Computed values

crystal & system & method & remark & net s spin on the atom (in its PAW sphere) [electrons] & net p spin on the atom (in its PAW sphere) [electrons] & net d spin on the atom (in its PAW sphere) [electrons] \\
\hline
amorphous In-Ga-Zn oxide (In:Ga:Zn = 3:2:1) & In atom (neighbours O at 2.10, 2.17, 2.24, 2.24, 2.25 and 2.40 Å; nearest metal Ga at 3.06 Å; 4.6 Å from the defect) at an O vacancy (charge +1; the missing O was bonded to 3 In and 1 Ga; nearest metals Ga at 1.8 Å, In at 2.3 Å, In at 2.6 Å, In at 2.7 Å and In at 3.7 Å) & HSE06 on r2SCAN geometries & a learned potential made the glass; this form is never the stable one in HSE06 & 0.003 & 0.001 & 0.000 \\
amorphous InZnO_x (In/Zn = 2/1) & In atom (neighbours O at 2.04, 2.06, 2.14, 2.15 and 2.41 Å; nearest metal In at 3.07 Å; 5.38 Å from the defect) at an O vacancy (charge +1; the missing O was bonded to 4 In; nearest metals In at 2.0 Å, In at 2.3 Å, In at 2.4 Å, In at 2.8 Å and Zn at 3.7 Å) & r²SCAN & a learned potential made the glass; the structure isn't a minimum in HSE06; it may ionize in a larger cell; this form is never the stable one in HSE06 & 0.003 & 0.001 & 0.000 \\